Calculated properties

1. Ge2N2O(110) surface (Cmc21, orthorhombic), 4.9 Å thick layer: GGA-PBEsol ionisation energy 6.6 eV
2. CuBa2O2Br (R-3m, rhombohedral), neutral vacant O site (VO), 24-atom host supercell: GGA-PBEsol average outward displacement of the defect's nearest neighbors -0.176 Å, maximum host-atom displacement 0.176 Å
3. Cd3Se2Te (P-3m1, trigonal), Br substitutional on Te (BrTe), 1 out of 4: r²SCAN density of states N(E) averaged over approximately EF ± 0.4 eV 0.096 states/eV per atom
4. Al3P2As(100) surface (Pmn21, orthorhombic), 3.9 Å thick layer: HSE06@PBE computed minimum direct band gap 3.132 eV
5. Co3Si2(11-20) surface (P-6m2, hexagonal), 5.6 Å thick layer: r²SCAN+rVV10 (remark: doubtful) vacuum work function 5.1 eV
6. BiSbSeTe2 (R3m, rhombohedral): r²SCAN+D3(BJ) reciprocal of the direction-averaged inverse hole effective mass 0.078 m₀
7. LuYCl6 (C2, monoclinic), nanosheet, number of layers: 3: HSE06@PBE computed electronic band gap 6.4 eV
8. rutile TiO2 (P42/mnm), (110) surface, 9.7 Å film: PBE+U EA 5.5 eV [observed: TiO2 (rutile, P42/mnm): electron affinity 4 eV]